r2SCAN meta-GGA predicts that monoclinic Bi1 Lu1 O3 (C2/c, monoclinic) has a nearest-neighbour Bi–O distance of 2.14 angstrom and a nearest-neighbour Lu–O distance of 2.18 angstrom.
r²SCAN+rVV10 predicts that RbCuUTe3 (Cmcm) has an E(VB) − E(VB−1) in the spin channel of the valence-band maximum of 0.00 eV.
r2SCAN meta-GGA predicts that rhombohedral Ce1 Cs2 Cu3 F12 (R$\bar{3}$m, rhombohedral) has a nearest-neighbour Cu–F distance of 1.90 angstrom, a nearest-neighbour Ce–F distance of 2.17 angstrom and a nearest-neighbour Cs–F distance of 3.26 angstrom.
r2SCAN meta-GGA gives YAgIn (P-62m) a mean imaginary part of the interband dielectric function from 800 to 2500 nm of 35.
r²SCAN+rVV10 predicts that triclinic C$_{15}$H$_{11}$NO$_{4}$ (P$\bar{1}$, triclinic) has a band gap pressure coefficient of -174 meV/GPa, a theoretical derivative of the band gap with respect to ln V of 2.44 eV, a theoretical dE_g^dir/d ln V of 2.42 eV and a bulk modulus of 14.0 GPa.
r2SCAN meta-GGA predicts that TaNb5Mo6 (Immm) has a nearest-neighbour Nb–Mo distance of 2.78 angstrom and a nearest-neighbour Ta–Mo distance of 2.79 angstrom.
r²SCAN+U+rVV10 gives monoclinic Al1 Cl5 Mn1 (C2/c, monoclinic) an antiferromagnetic transition temperature of 16 K, a T$_{MF}$ of 51 K and a Weiss constant θ of -54 K.
r²SCAN+U predicts that monoclinic Ca3 Ni2 O14 Si4 (C2/c, monoclinic) has an enthalpy of formation of -2.79 eV per atom.
r2SCAN meta-GGA predicts that hexagonal In3 La1 Pt3 (P6$_{3}$/m, hexagonal) has an imaginary part of the dielectric constant due to interband transitions at 0.5 eV of 73, an imaginary part of the dielectric constant due to interband transitions at 0.75 eV of 59, an imaginary part of the dielectric constant due to interband transitions at 1 eV of 56, an imaginary part of the dielectric constant due to interband transitions at 1.25 eV of 30, an imaginary part of the dielectric constant due to interband transitions at 1.5 eV of 22 and an imaginary part of the dielectric constant due to interband transitions at 2 eV of 14.
r2SCAN meta-GGA gives monoclinic K$_{4}$Cm$_{2}$(CO$_{3}$)$_{3}$F$_{4}$ (C2, monoclinic) an average partial charge on potassium by Bader partitioning of 0.89 e, a mean net Bader charge per curium atom of 2.25 e, an average partial charge on carbon by Bader partitioning of 2.34 e, an average partial charge on oxygen by Bader partitioning of -1.31 e and an average partial charge on fluorine by Bader partitioning of -0.82 e.
r2SCAN meta-GGA predicts that orthorhombic Ca3 Cu4 O11 Ra2 Tl1 (Pmm2, orthorhombic) has a Tl-6s N(E$_{F}$) per eV per Tl atom of 0.003, a Tl-6p N(E$_{F}$) per eV per Tl atom of 0.010, a Ra-6d N(E$_{F}$) per eV per Ra atom of 0.009, a Ca-3d N(E$_{F}$) per eV per Ca atom of 0.003, a Cu-3d N(E$_{F}$) per eV per Cu atom of 0.25 and an O-2p N(E$_{F}$) per eV per O atom of 0.20.
r²SCAN+rVV10 gives monoclinic As4 Ba2 Ga2 Sr1 (C2/m, monoclinic) a B/G of 1.81, a longitudinal wave speed c$_{L}$ of 3.76 km s⁻¹, a shear sound velocity of 2.12 km s⁻¹, a mean acoustic wave velocity of 2.36 km s⁻¹, a characteristic Debye temperature Θ of 231 K and a minimum lattice thermal conductivity of 0.48 W/m·K.
r²SCAN+U predicts that MnPtCr2O8 (Cmmm) has an elastic stiffness constant C$_{11}$ of 552 GPa, an elastic stiffness constant C$_{12}$ of 38.7 GPa, an elastic stiffness constant C$_{13}$ of 152 GPa, an elastic stiffness constant C$_{22}$ of 449 GPa, an elastic stiffness constant C$_{23}$ of 166 GPa and an elastic stiffness constant C$_{33}$ of 486 GPa.
r2SCAN meta-GGA predicts that tetragonal Co1 Ni5 Pt2 (I4/mmm, tetragonal) has an unscreened plasma energy of the conduction electrons of 6.32 eV, a lowest bare plasma energy over all polarisations of 5.72 eV, a localised surface plasmon Q factor (−ε$_{1}$/ε$_{2}$) for 633 nm light of 0.82, an opaque-surface solar absorptance α$_{sol}$ of 26 %, a visible light transmittance of a 10 nm film of 21 % and a width of the photon-energy range with hyperbolic dispersion of 0.00 eV.
r2SCAN meta-GGA gives Mg3Cu4Ge4 (Immm) a mean Bader basin volume V$_{Bader}$ of Mg of 6.3 Å3, a mean Bader basin volume V$_{Bader}$ of Cu of 15.2 Å3 and a mean Bader basin volume V$_{Bader}$ of Ge of 24.0 Å3.
r²SCAN+rVV10 predicts that hexagonal In1 Mo1 S2 (P6$_{3}$/mmc, hexagonal) has an imaginary part of the dielectric constant due to interband transitions at 0.5 eV of 14, an imaginary part of the dielectric constant due to interband transitions at 0.75 eV of 19, an imaginary part of the dielectric constant due to interband transitions at 1 eV of 16, an imaginary part of the dielectric constant due to interband transitions at 1.25 eV of 6.5, an imaginary part of the dielectric constant due to interband transitions at 1.5 eV of 4.2 and an imaginary part of the dielectric constant due to interband transitions at 2 eV of 7.2.
r2SCAN meta-GGA predicts that cubic Al1 Ru1 Sc4 (F$\bar{4}$3m, cubic) has an optical absorption per unit volume of a small spherical particle in water between 400 and 700 nm of 15 μm²/μm³ and an optical absorption per unit volume of a small spherical particle in water between 700 and 1350 nm of 5.0 μm²/μm³.
r²SCAN+rVV10 gives rhombohedral S2 Te1 Y4 (R$\bar{3}$m, rhombohedral) a reflectivity at 450 nm of 28 %, a reflectivity at 550 nm of 46 %, a reflectivity at 633 nm of 50 % and a reflectivity at 650 nm of 50 %.
r2SCAN meta-GGA gives tetragonal B2 Cr1 Ti2 (P4/mbm, tetragonal) a volume per atom of 10.8 Å^3/atom.
r2SCAN meta-GGA predicts that monoclinic Ag2 Sc3 Sn4 (C2/m, monoclinic) has a nearest-neighbour Ag–Sn distance of 2.78 angstrom and a nearest-neighbour Sc–Sn distance of 2.87 angstrom.
r2SCAN meta-GGA gives monoclinic As1 P2 S3 Th6 (C2/m, monoclinic) a V$_{zz}$(As) of 0.73 ×10²¹ V/m², a η$_{Q}$(As) of 0.11, a modulus of the arsenic nuclear quadrupole coupling e²Qq/h of 5.46 MHz, a highest As NQR frequency of 2.74 MHz, a V$_{zz}$(P) of 0.28 ×10²¹ V/m² and a η$_{Q}$(P) of 0.21.
r²SCAN+rVV10 gives monoclinic Cr2 Pd1 Se12 Ta4 (C2/m, monoclinic) a site-projected magnetic moment of Cr of 2.71 μ_B.
r2SCAN meta-GGA gives tetragonal Au1 Ni2 Pd3 (P4/mmm, tetragonal) a Ni 3d orbital occupancy per atom of 8.7, a centroid of the occupied Ni 3d PDOS (E$_{F}$ = 0) of -2.00 eV, a Pd 4d orbital occupancy per atom of 9.4, a centroid of the occupied Pd 4d PDOS (E$_{F}$ = 0) of -2.93 eV, an Au 5d orbital occupancy per atom of 9.7 and a centroid of the occupied Au 5d PDOS (E$_{F}$ = 0) of -4.29 eV.
r²SCAN+rVV10 predicts that orthorhombic La8 S11 (Cmcm, orthorhombic) has a La-5d N(E$_{F}$) per eV per La atom of 0.24, a La-4f N(E$_{F}$) per eV per La atom of 0.046 and a S-3p N(E$_{F}$) per eV per S atom of 0.013.
r2SCAN meta-GGA predicts that orthorhombic barium hydroxybromide (Ba(OH)Br) (Pnma, orthorhombic) has an electron effective mass of 0.40 m_0.
r2SCAN meta-GGA gives Nb5Ga2Ge (I4/mcm) a Nb-4d N(E$_{F}$) per eV per Nb atom of 0.98, a Ga-4s N(E$_{F}$) per eV per Ga atom of 0.025, a Ga-4p N(E$_{F}$) per eV per Ga atom of 0.20, a Ge-4s N(E$_{F}$) per eV per Ge atom of 0.013 and a Ge-4p N(E$_{F}$) per eV per Ge atom of 0.14.
r²SCAN+rVV10 gives tetragonal La5 P1 S4 (I4/mmm, tetragonal) a nearest-neighbour La–S distance of 2.93 angstrom and a nearest-neighbour La–P distance of 2.95 angstrom.
r2SCAN meta-GGA predicts that tetragonal Mn1 Zn1 (P4/nmm, tetragonal) has a Zn–Zn nearest-neighbor distance of 2.64 angstrom and a Mn–Mn nearest-neighbor distance of 2.68 angstrom.
r2SCAN meta-GGA predicts that monoclinic F1 Ho3 O10 Si3 (P2$_{1}$/c, monoclinic) has an electron effective mass at 13° from [101] of 0.49 m_0, a b-axis electron effective mass of 0.50 m_0 and an electron effective mass at 18° from [10$\bar{1}$] of 0.55 m_0.
r2SCAN meta-GGA predicts that monoclinic Fe1 Pt3 Zn1 (C2/c, monoclinic) has a compression modulus of 212 GPa.
r2SCAN meta-GGA predicts that KRaY(BO3)2 (R3m) has an electron eff. mass (ab plane) of 0.54 m_0 and an electron effective mass along [001] of 0.38 m_0.
r2SCAN meta-GGA predicts that CuPt-ordered In$_{0.5}$Ga$_{0.5}$P has a B/G of 1.76, a longitudinal wave speed c$_{L}$ of 5.45 km s⁻¹, a shear sound velocity of 3.10 km s⁻¹, a mean acoustic wave velocity of 3.45 km s⁻¹, a characteristic Debye temperature Θ of 361 K and a minimum lattice thermal conductivity of 0.80 W/m·K.